Simulation summary

Cl adatom on the Rh(211) surface with an initial CO areal density of 5.6 nm⁻², A = 1.07 nm²
functional: rev-vdW-DF2
net Bader charge on the adsorbate: -0.32 e
work function change on adsorption: -0.14 eV
highest harmonic wavenumber of the adsorbate: 236 cm-1

Si(OEt)4 adsorbed on bare TiN(100), intact molecule, surface coverage 0.86 nm^-2
functional: r2SCAN+rVV10
net Bader charge on the adsorbate: -0.05 e
work function change on adsorption: -0.55 eV

cyclo[C(CHCH2)CHCHCHCH] adsorbed on Ru(10-11)
functional: rev-vdW-DF2
net Bader charge on the adsorbate: -0.66 e
work function change on adsorption (one adsorbate per 0.93 nm²): -1.00 eV
highest harmonic wavenumber of the adsorbate: 3074 cm-1

trimethyl(pyrrolidino)silane adsorbed on amorphous SiO2 with 4.1 OH per nm², intact molecule, surface coverage 0.69 nm^-2
functional: r2SCAN+rVV10
remark: one small patch, and a learned potential made the glass; the surface is metastable, as it has a lower form; at best metastable, as a reacted form is lower in r2SCAN+rVV10
net Bader charge on the adsorbate: 0.15 e
vacuum level shift on adsorption: -0.54 eV

adsorbed CH₂NH₂ on Si–Ti-terminated C54-TiSi₂(131) (lattice constants ordered a < b < c)
functional: rev-vdW-DF2
net Bader charge on the adsorbate: -0.59 e
work function change on adsorption (one adsorbate per 1.11 nm²): -0.69 eV
highest harmonic wavenumber of the adsorbate: 3400 cm-1

SiH₄ bound to hydroxylated α-Al₂O₃(0001), areal density of bridging OH 15.3/nm², intact molecule, surface coverage 0.73 nm^-2
functional: r2SCAN+rVV10
net Bader charge on the adsorbate: 0.00 e
vacuum level shift on adsorption: 0.12 eV

CHOH adsorbed on Si-terminated IrSi(011) (axes b < a < c)
functional: rev-vdW-DF2
net Bader charge on the adsorbate: -0.09 e
work function change on adsorption (one adsorbate per 1.57 nm²): -0.01 eV
highest harmonic wavenumber of the adsorbate: 3449 cm-1

CH₂* on ScSi(010) (Sc/Si termination, cell with c < a < b)
functional: rev-vdW-DF2
remark: the program warned about an electronic state
net Bader charge on the adsorbate: -1.30 e
work function change on adsorption (one adsorbate per 1.16 nm²): 0.12 eV
highest harmonic wavenumber of the adsorbate: 3000 cm-1

Al(C2H5)Br adsorbed on Al-terminated γ-TiAl(110)
functional: rev-vdW-DF2
net Bader charge on the adsorbate: -0.58 e
work function change on adsorption (one adsorbate per 1.37 nm²): 0.16 eV
highest harmonic wavenumber of the adsorbate: 2982 cm-1

pyridine adsorbed on hydroxylated monoclinic ZrO2(-111), with 4.5 bridging OH per nm², intact molecule, surface coverage 0.75 nm^-2
functional: r2SCAN+rVV10
net Bader charge on the adsorbate: 0.03 e
vacuum level shift on adsorption: -0.73 eV

atomic Ir adsorbed on Ir(111) precovered with 3.9 O per nm², 1.03 nm² cell
functional: rev-vdW-DF2
net Bader charge on the adsorbate: 0.81 e
work function change on adsorption: -0.29 eV
highest harmonic wavenumber of the adsorbate: 248 cm-1

aluminum–N(CH₃)₃ fragment on the Al/Ir-terminated IrAl(110) surface
functional: rev-vdW-DF2
net Bader charge on the adsorbate: 1.70 e
work function change on adsorption (one adsorbate per 1.02 nm²): -2.37 eV
highest harmonic wavenumber of the adsorbate: 3039 cm-1